{"formula": "wurtzite GaAs", "sg": "P63mc", "case": "+2.4% uniaxial strain along [11-20]", "experimental value": "unstrained GaAs (zincblende, F-43m): band gap 1.43 eV", "xc": "HSE", "calculated direct band gap [eV]": 0.760}
{"formula": "orthorhombic GeS", "sg": "Pnma", "experimental value": "band gap 1.77 eV (B16)", "xc": "GW (G0W0@PBE)", "calculated band-gap energy [eV]": 1.72}
{"formula": "IrInP", "sg": "F-43m", "case": "on the lattice of IrInAs", "xc": "DFT-LDA", "density of states within about 0.2 eV of the Fermi energy [states/eV per atom]": 0.531, "mean carrier speed at the Fermi energy [10⁵ m/s]": 5.658}
{"formula": "BaSrZr2O6", "sg": "R3m", "xc": "GGA-PBE", "atomic volume [Å³/atom]": 14.9}
{"formula": "NaMgAs", "sg": "P4/nmm", "case": "-1.5% uniaxial strain along [100]", "xc": "GGA-PBEsol", "calculated direct band gap [eV]": 0.971}
{"formula": "Sn2SSe2Te", "sg": "P3m1", "case": "at 2 GPa", "xc": "PBE+D3(BJ)", "atomic volume [Å³/atom]": 24.6}
{"formula": "FePt2Ni", "sg": "Pmmm", "xc": "GGA-PBEsol", "net spin moment [μ_B/atom]": 1.09}
{"formula": "PbGe3Se4", "sg": "Pm", "xc": "B3LYP", "calculated direct band gap [eV]": 1.926}
{"formula": "lanthanum disilicate (La2Si2O7)", "sg": "P2_1/m", "case": "+1.5% biaxial strain in the (001) plane", "experimental value": "unstrained La2Si2O7 (phase not stated): refractive index 1.762 (at 589 nm, greatest principal value)", "xc": "GGA-PBEsol", "lowest ω_opt(Γ) (< 0 if imaginary) [1/cm]": 58.67, "average high-frequency dielectric constant": 3.371, "isotropically averaged refractive index n(λ → ∞)": 1.836}
{"formula": "PdNiAu2Sn4", "sg": "P-3m1", "case": "-1.2% biaxial strain in the (0001) plane", "xc": "GGA-PBEsol", "ε_⊥ (normal to the (0001) plane) [%]": 1.160}
{"formula": "HfZrWN3", "sg": "P3m1", "xc": "GGA-PBEsol", "density of states within about 0.2 eV of the Fermi energy [states/eV per atom]": 0.415}
{"formula": "magnesium metasilicate (MgSiO3)", "sg": "Cm", "experimental value": "MgSiO3 (enstatite, Pbca): formation enthalpy -1549 kJ/mol (298 K)", "xc": "GGA-PBEsol", "heat of formation [eV atom⁻¹]": -2.59}